{"formula": "hexagonal CdS(10-10)/Y2GeO5(10-1) heterointerface", "xc": "r2SCAN+rVV10 with HSE06 band edges", "valence offset (film less substrate) [eV]": 1.67, "conduction offset (film less substrate) [eV]": -2.00}
{"formula": "YSi on Si(110), with segregated As", "xc": "r2SCAN with HSE06 band edges", "remark": "this method failed its lab check", "electron barrier [eV]": 0.45, "hole barrier [eV]": 0.67}